With HSE06, we obtain for the (Ca$_{\mathrm{Ga}}$ + Be$_{\mathrm{Ga}}$) complex in β-gallium oxide (charge -1, spin 1/2, on the Ga site with 4 O at a mean 1.84 Å and the Ga site with 6 O at a mean 2.00 Å, about C1 symmetry, nucleus: O with 1 Be at 1.73 Å, 1 Ga at 2.06 Å and 1 Ca at 2.33 Å, with the most spin) an integrated p spin density inside the atomic PAW sphere of 0.679 electrons.

Calculations on Zr on Hf's site next to interstitial Cu in monoclinic HfO2 in P21/c (charge 0, spin 1/2, about C1 symmetry, nucleus: O with 3 Hf at 2.12 to 2.22 Å and 1 Zr at 2.32 Å, 2.32 Å from the atom with the most spin) with HSE06 (remark: this charge is never the stable one) yield an integrated p spin density inside the atomic PAW sphere of 0.027 electrons.

Calculations on the (Cu$_{\mathrm{i}}$ + N$_{\mathrm{O}}$) complex in alpha-alumina (charge +2, spin 1, about C1 symmetry, nucleus: O with 4 Al at 1.86 to 1.99 Å, 4.59 Å from the atom with the most spin) with HSE06 yield an integrated p spin density inside the atomic PAW sphere of 0.019 electrons.

Calculations on C on B's site next to Si on B's site in BN in F-43m (charge +1, spin 1/2, about Cs symmetry, nucleus: N with 2 B at 1.49 Å and 1 Si at 1.63 Å, 2.07 Å from the atom with the most spin) with HSE06 (remark: this charge is never the stable one) yield an integrated p spin density inside the atomic PAW sphere of 0.095 electrons.